DFT results

Q: What does PBE0-D3(BJ) give for the gas-phase reaction Mg(dmamp)2 → Mg(dmamp) + dmamp (dmamp: 1-dimethylamino-2-methyl-2-propoxo)?
A: The Mg-O distance to the leaving ligand in the reactant is 1.879 Å, the Mg-N distance to the leaving ligand in the reactant is 2.171 Å, the total Wiberg-Mayer bond order to the leaving ligand is 0.36, the Bader charge on the leaving ligand in the reactant is -0.86 e and the electronic dissociation energy to unrelaxed fragments is 512 kJ/mol.